Simulation summary

r2SCAN meta-GGA gives an O atom (bonded to 2 In and 2 Zn; 3.12 Å from the defect) at an O vacancy holding two H (charge +2; as one H on metal and a hydroxyl; the missing O was bonded to 3 In and 1 Zn; nearest metals In at 2.0 Å, In at 2.3 Å, In at 2.4 Å, Zn at 2.4 Å and Zn at 3.0 Å) in amorphous InGaZnO4 (remark: not checked against measurements; a learned potential made the glass; without the cell's charged background, about 0.2 eV higher per unit of positive charge; with the core hole its sign may differ) an initial-state contribution to the O 1s binding energy shift from the average over O atoms in the defect-free film of 0.26 eV and an initial-state O 1s core-level shift (CLS) from the same atom's binding energy in the pristine structure of 0.34 eV.